Computed values

| crystal | symmetry | case | functional | cell volume per atom [Å³/atom] |
|---|---|---|---|---|
| SSe$_3$Sn$_4$ | R$\bar{3}$m | ε_[1$\bar{1}$00] = -2.4%, uniaxial | PBEsol | 25.4 |
| CuRh$_3$ | P4/mmm | - | rev-vdW-DF2 | 13.3 |
| Cu$_7$Te | Fm$\bar{3}$m | - | GFN1-xTB (tight binding) | 14.6 |
| AlGaTa$_6$ | Pm$\bar{3}$ | - | MACE-MPA-0 (machine-learned potential) | 17.0 |
| W3Rh | Fm-3m | - | PET-OMat-S (machine-learned potential) | 15.8 |
| In3GaAl2P6 | P-4m2 | - | PBEsol | 22.7 |
| SSeTi | Pnma | - | PBEsol | 20.0 |
| MgSe | P4$_2$/mnm | biaxial ε$_∥$ = +0.8%, (100) plane | PBEsol | 27.2 |